A (100) slab of orthorhombic cobalt gallium germanide (Co₃Ga₂Ge₂) (space group Immm, no. 71) (film 7.8 angstroms in thickness) was studied in DFT (r2SCAN), where its electronic density of states near the Fermi level (within about 0.2 eV) equals 0.714 states/eV per atom. The (111) surface of Cs2GeBr6 (space group Fm-3m) (12.3 Å film) was studied in DFT-LDA, where its calculated minimum direct band gap equals 1.118 eV. Within DFT (r2SCAN), monoclinic Sr-Zn-Sn compound SrZnSn₂ (space group P2₁/m, no. 11) is found to have a volume per atom of 27 Å^3/atom. Within optB86b-vdW, the (101) tetragonal CsPbCl₂Br surface (space group P4/mbm, no. 127) (film 9.4 angstroms in thickness) (remark: doubtful: it includes the strain energy of another functional's geometry) is found to have a specific surface energy of 0.3 J m-2.